Computed values

orthorhombic TaRu5 [Cmmm] by rev-vdW-DF2 → density of states within about 0.2 eV of the Fermi level 1.014 states/eV per atom
trigonal RbHgGaF6 [P312] by HSE06+BSE → binding energy of the lowest direct exciton 2.113 eV, energy of the lowest bright exciton 3.063 eV, refractive index at 589 nm with excitons 1.561
tetragonal HfAu5Al [P4/mmm], on the lattice of HfPt5Al by M11-L → density of states within about 0.2 eV of the Fermi level 0.685 states/eV per atom
orthorhombic Ba2SnO4 [Fddd] by rigid-ion Morse (force field) (remark: without LO-TO splitting) → highest zone-center phonon 758 cm-1